Computed values

adsorbate-free Ru(0001), surface Ru atom (bonded to 9 Ru, and to Si of the adsorbate; level with the adsorbate-free surface's top heavy atom) beside reacted Si(nPr)Cl3 (split into C3H7Cl2Si (on Ru) and Cl (on Ru)), coverage 0.99 per nm² by PBEsol ΔSCF on r²SCAN+rVV10 geometries (remark: its lab check passed, but had no case like this; other products may be lower) → Ru 3d5/2 core-level binding energy relative to E_F (calibrated against one experimental peak) 279.62 eV, Ru 3d5/2 binding energy shift relative to the substrate peak -0.38 eV